Computed values

Within hybrid DFT (HSE06), MgCd5S6 in #8 is found to have an average bond length from Cd to its 4 closest atoms of 2.547 Å and an average bond length from Mg to its 4 closest atoms of 2.461 Å.
ordered Mg0.2Zn0.4Cd0.4Te in #1 was studied in DFT-PBEsol, where its average bond length from Cd to its 4 closest atoms equals 2.806 Å.